Computed values

Within r²SCAN, NbV2C2 in R-3m is found to have a ΔE$_f$ of -0.62 eV per atom.
Within SevenNet-l3i5 (machine-learned potential), hexagonal Ga$_3$FeSc$_3$Ge$_2$ in #189 is found to have a ΔE$_f$ of -0.63 eV per atom.
Within MS0, Ga6AsSb5 in R3 (remark: doubtful: it includes the strain energy of another functional's geometry) is found to have a ΔE$_f$ of -0.16 eV per atom.
rhombohedral Cr$_3$V$_3$Ge$_2$ in #155 was studied in PBEsol, where its ΔE$_f$ equals -0.34 eV per atom.
Ta2NbIr3Ga3 in Amm2 (Amm2 order with 67% unlike pairs) was studied in OFR2 (remark: doubtful: it includes the strain energy of another functional's geometry), where its ΔE$_f$ equals -0.58 eV per atom.
Within AM05, SnGe3C6 in R3m (remark: doubtful: it includes the strain energy of another functional's geometry) is found to have a ΔE$_f$ of 1.00 eV per atom.
Within RPA@r2SCAN, AlW7 in P4/mmm is found to have a ΔE$_f$ of 0.07 eV per atom.
ZnHgAs2P2 in C2 (C2 order with 50% unlike pairs) was studied in PBEsol, where its ΔE$_f$ equals 0.00 eV per atom.
Within PBEsol+D3(BJ), tetragonal ordered Cd$_{0.5}$Hg$_{0.5}$Se in #115 is found to have a ΔE$_f$ of -0.28 eV per atom.
Ti4InO3 in P63/mmc was studied in r²SCAN, where its ΔE$_f$ equals -1.99 eV per atom.
monoclinic Zn$_3$Hg$_3$Se$_4$Te$_2$ in #8 was studied in vdW-DF-C09 (remark: doubtful: it includes the strain energy of another functional's geometry), where its ΔE$_f$ equals -0.30 eV per atom.
Sn3Br2I4 in P-3m1 was studied in LDA (remark: doubtful: it includes the strain energy of another functional's geometry), where its ΔE$_f$ equals -0.89 eV per atom.